Simulation summary

- adsorbed SiH<sub>2</sub> on bare Ir(111), coverage 0.98 per nm², reacted: split into SiH (on Ir) and H (on Ir), 1 Si-H bond opened: r²SCAN+rVV10 min. d(Si–Ir), adsorbate Si to surface Ir 2.30 Å, min. d(H–Ir), adsorbate H to surface Ir 1.59 Å